Task: estimate the G0W0@ωB97X-D3(BJ)//ωB97X-D3(BJ) result for gaseous Co(OH)2 (name: dihydroxocobalt) (remark: not checked against measurements).
Answer: binding energy of occupied level 7, counted from the highest, with levels of like energy grouped 11.8 eV, binding energy of occupied level 8, counted from the highest, with levels of like energy grouped 11.9 eV, binding energy of occupied level 9, counted from the highest, with levels of like energy grouped 12.4 eV, binding energy of occupied level 10, counted from the highest, with levels of like energy grouped 13.5 eV, binding energy of occupied level 11, counted from the highest, with levels of like energy grouped 14.5 eV and binding energy of occupied level 12, counted from the highest, with levels of like energy grouped 14.9 eV

Task: estimate the RPBE//rev-vdW-DF2 result for CpRu(CO)2(C2H5)(ads) → CpRu(CO)2(C2H4)(ads) + H(ads) on Ru(10-15) at a CO precoverage of 8.9 nm⁻² (supercell area of 1.69 nm²) (remark: it binds differently on the clean surface).
Answer: transition-state destabilisation relative to the clean surface, both energies referenced to the gas (positive = less stable) 2.88 eV

Q: What does HISS give for a Si dangling bond (backed by two Si and one O) with added NH2 near the interface of La-doped HfO2/SiO2 on Si(001) (0.4 Å into the silicon from its lower (001) interface with SiO2 (interface 4)) (remark: one site in one model; shallow levels aren't counted; a lower structure may be missing; its depth differs with its charge)?
A: The single stable charge state over the full range of EF in the Si gap is 0.00 e.

Q: What does LAK on r2SCAN geometries give for an In atom (bonded to 4 O and 1 H; to 5 O without the defect; 2.11 Å from the defect) at interstitial H (charge -1; as H on metal; nearest metals Zn at 1.8 Å, In at 2.0 Å, In at 2.1 Å, Zn at 2.9 Å and Zn at 2.9 Å) in In-Zn-O in the amorphous phase (In:Zn at. ratio 1:2) (remark: such values missed their lab check, which had only other elements; a learned potential made the glass; usually not the lowest form at this charge; includes a lasting rearrangement of the glass)?
A: The ¹¹⁵In quadrupolar coupling constant C_Q is -259 MHz.

Q: What does rev-vdW-DF2 give for AlI3 on Al/Sc-terminated Al3Sc(111) with 16.4 preadsorbed Al atoms/nm² (supercell area of 1.16 nm²) (remark: the surface itself rearranges; the layer rearranges into a lower form than its reference; an adsorbed state may be short-lived)?
A: The shortest Al(adsorbate)–Al(surface) bond length is 2.78 Å, the minimum bond length from adsorbed-species iodine to surface aluminum is 2.74 Å and the d_Al–I of the adsorbed species is 2.79 Å.

Q: What does r2SCAN meta-GGA give for Na on Cd's site next to interstitial H in zinc-blende CdTe in F-43m (charge 0, C3v symmetry, local vibrational mode: the 2nd highest of 4, a bend or wag of H across its bond to Te, 2-fold degenerate)?
A: The deuterium isotopic shift Δν in the harmonic approximation (D substituted for the defect H) is -107.8 cm-1 and the harmonic frequency ratio r = ω(H)/ω(D) for deuterium substitution of the defect's hydrogen is 1.396.

Q: What does r2SCAN ΔSCF on r2SCAN+rVV10 geometries give for a C atom (bonded to 3 H and C; one of 6 alike) of intact adsorbed W(NtBu)2(NMe2)2 on Ir(111) (clean surface) (θ = 0.63 nm⁻²) (remark: its lab check passed, but had no case like this; a charge-transfer final state, so the main line may lie higher)?
A: The C 1s binding energy (referenced to the Fermi level, calibrated to one measured line) is 284.83 eV.

Task: estimate the rev-vdW-DF2 result for the reaction AlH(Me-amd)* → Al(Me-amd)* + H* on Al-terminated Ni2Al3(10-11) (Me-amd: N,N'-dimethylacetamidinate).
Answer: Al-H bond length in the transition state (breaking bond) 2.72 Å, ν‡ (magnitude of the imaginary frequency, fixed slab) 473 cm-1, total net Bader charge of the adsorbed species in the TS geometry -2.56 e and ZPE correction to Ea,fwd -0.06 eV